Computed values

HSE06 on r²SCAN geometries predicts that a Ga atom (bonded to 4 O at 1.84 to 1.88 Å) (the lower in coupling of 2 such) in amorphous In-Ga-Zn oxide (In:Ga:Zn = 3:1:2) (defect-free, quenched sample 4) (remark: such values missed their lab check; a learned potential made the glass) has a nuclear quadrupole coupling constant C_Q of ⁷¹Ga of -14.7 MHz. harmonic transition-state theory on rev-vdW-DF2 gives amidinate ligand transfer to the Rh(111) surface (AlH$_2$(Me-amd)* → AlH$_2$* + Me-amd*) (Me-amd: N,N'-dimethylacetamidinate) (remark: this method missed its lab check on barriers) a log10 of the reactive sticking coefficient at 300 °C of 0.0. transition-state theory on ωB97M(2)//PBE0-D3(BJ) predicts that the gas-phase reaction SiH2I2 + HF → SiHFI2 + H2 (remark: not checked against measurements; the barrier from the reactants' complex may be much higher) has a log10 of the pseudo-first-order rate constant in s⁻¹ at 100 Pa of co-reactant and 200 °C of -11.8, a log10 of the pseudo-first-order rate constant in s⁻¹ at 100 Pa of co-reactant and 300 °C of -9.1 and a log10 of the pseudo-first-order rate constant in s⁻¹ at 100 Pa of co-reactant and 400 °C of -7.3. PBEsol ΔSCF on HSE06 geometries gives an O atom (bonded to 2 Al at 1.79 to 1.92 Å and 1 Zr at 2.22 Å; 1.0 Å into the amorphous Al2O3 from the interface) in a stack of orthorhombic Hf0.5Zr0.5O2(100) on amorphous Al2O3 (remark: atoms' shifts narrowly missed their lab check; one small model of the interface; the alloy is an ordered stand-in; includes this model's interface dipole) a shift in oxygen 1s binding energy from the average for atoms inside the orthorhombic-phase Hf$_{0.5}$Zr$_{0.5}$O$_2$ of 0.08 eV, an initial-state part of the O 1s shift (relative to the mean line inside the orthorhombic Hf0.5Zr0.5O2) of -0.46 eV and a final-state (screening) part of the O 1s shift (relative to the mean line inside the orthorhombic Hf0.5Zr0.5O2) of 0.54 eV. r²SCAN-D4/SMD//B3LYP-D4 predicts that Ge–F bond cleavage in Ge(OH)$_3$-F by OH⁻ in aqueous solution (3 additional explicit H₂O, etchant at 1 mol L⁻¹, alternative pathway (associative) rather than the lowest found) (remark: this method missed its lab check) has a Gibbs free energy barrier at 25 °C (largest rise from the reactants or any preceding minimum) of 23.4 kJ mol⁻¹. RPBE ΔSCF on r²SCAN+rVV10 geometries gives a Co atom (bonded to H and 2 C, and to 2 Si and Ti of the surface) of intact adsorbed CoCp2 on TiSi$_2$(001) (Strukturbericht C54, clean surface) (coverage 0.64 × 10¹⁴ cm⁻²) (remark: its lab check passed, but had no case like this; the thin slab distorts; the surface is metastable, as it has a lower form; partly dissociated, with a bond stretched by over 18%; its calibration, in a metal, may not carry over; less sure for a transition metal in a compound) a Co 2p3/2 binding energy (referenced to the Fermi level, calibrated to one measured line) of 778.12 eV. DFT (PBEsol) gives amorphous Ti3Al (melt-quenched) (remark: a learned potential made the glass) a closest Al···Al contact of 2.43 angstrom, a min. Al-to-Ti NN distance of 2.55 angstrom and a closest Ti···Ti contact of 2.35 angstrom. r²SCAN + Boltzmann transport with a constant mean free path predicts that BaBi$_3$ [Pm-3m, no. 221] (DFT-r2SCAN optimised crystal structure) (remark: this method missed its lab check; without dispersion, so weakly bound layers or chains may lie too far apart; the lattice has imaginary phonons at 295 K in one or more functionals; the bands' parts of the mean Hall coefficient nearly cancel, so unequal scattering could change even its sign) has a Hall carrier density at 295 K from the absolute value of the average Hall coefficient of 4.90 ×10²² cm⁻³ and a Hall mobility at 295 K divided by the mean free path in nm of 0.948 cm2/V·s.